Computed values

r2SCAN meta-GGA gives Ag2SrSiS4 in I-42m an electron effective mass of 0.27 m_e.